| Formula | Symmetry | System | Method | Remark | Result |
|---|---|---|---|---|---|
| CoRhCl₆ | R3̄, no. 148 | P = 12 GPa | DFT-HSE06 | - | net moment 0.00 μB per atom |
| In₂Al₅P₇ | R3m, no. 160 | - | PET-OMAD-S (machine-learned potential) | without LO-TO splitting | top optical phonon 455 cm⁻¹ |